Computed values

[EAM (force field)] Ta2W4Ti [R-3m]: compression modulus = 223 GPa
[MACE-MPA-0 (machine-learned potential)] NaGaH [R-3m]: compression modulus = 30 GPa
[PET-OMat-S (machine-learned potential)] Al5P4As [I-4]: compression modulus = 80 GPa
[DFT-PBEsol] PdCu4Bi [F-43m]: compression modulus = 136 GPa
[DFT-PBEsol] MgCd2ZnO4 [Pmm2]: compression modulus = 117 GPa
[DFT-PBEsol] TiNb3 [Fm-3m]: compression modulus = 164 GPa
[DFT-PBEsol] magnesium gallium selenide [P-42m]: compression modulus = 41 GPa
[SevenNet-0 (machine-learned potential)] HfNb3Ga2N2 [P3m1]: compression modulus = 166 GPa